Calculated properties

## h-boron nitride, beryllium–vacancy defect pair (Be_B–V_N), at the measured lattice, charge +1, spin 1/2, about Cs symmetry, nucleus: Be with 3 N at 1.56 to 1.92 Å, part of the defect, 3.0 Å from the atom with the most spin
HSE06 hybrid DFT results
remark: this charge is never the stable one; the sign means little, as η is near 1
quadrupole coupling eQVzz/h of ⁹Be: -2.31 MHz
field-gradient asymmetry η: 0.99